* antiperovskite Pr₃InN [Pm3̄m]: r²SCAN+rVV10 CIELAB lightness L* 80, CIELAB a* 1, b* (CIELAB color) 6, C* value in CIELAB color space 6
* triclinic SrVO₃ [P1̄]: r²SCAN+U electron effective mass m* 17.00 mₑ
* orthorhombic BaCuV₂O₇ [Pnma]: r²SCAN+U Cu NQCC (absolute value) 106 MHz, frequency of the uppermost Cu NQR line 53.0 MHz
* monoclinic Co₂PdSe₄ [C2/m]: r²SCAN interband ε2 at 3 eV 10, interband ε2 at 5 eV 6.0
* Th3P4-type trizirconium tetranitride: r²SCAN N NQCC (absolute value) 0.410 MHz, frequency of the uppermost N NQR line 0.307 MHz
* KSrBe2(BO3)2F [P63/m]: r²SCAN shear modulus G 46.3 GPa, Young's modulus E 121 GPa, negative ratio of transverse to axial strain 0.31, volumetric mass density 3.14 g/cm³, K 98.8 GPa, universal anisotropic index 1.3
* skutterudite iridium triphosphide: r²SCAN Ir 5d orbital occupancy per atom 7.7, centroid of the occupied Ir 5d PDOS (E_VBM = 0) -4.64 eV, P 3p orbital occupancy per atom 3.4, centroid of the occupied P 3p PDOS (E_VBM = 0) -5.46 eV
* Y3Pt4Sn4 [Immm]: r²SCAN E_form -0.90 eV atom⁻¹
* rhombohedral TlCdSF [R3̄m]: HSE calculated energy band gap 2.36 eV
* rhombohedral NaNpPo₂ [R3̄m]: r²SCAN+rVV10 electron effective mass in the ab plane 0.28 mₑ, electron effective mass along the c axis 0.73 mₑ
* rhombohedral Sc₄MgPdGa₂ [R3̄m]: r²SCAN reflectivity at 450 nm 49 %, reflectivity at 550 nm 51 %, reflectivity at 633 nm 55 %, reflectivity at 650 nm 55 %
* tetragonal ordered CaGa₁.₅Al₂.₅ [P4̄m2]: r²SCAN ε′(633 nm) 7.2, imaginary permittivity ε″ at 633 nm 35